Simulation summary

PBEsol+D3 gives ordered AlP0.5Sb0.5 in Cm, No. 8 (remark: doubtful: it includes the strain energy of another functional's geometry) a formation enthalpy of -0.3 eV atom⁻¹.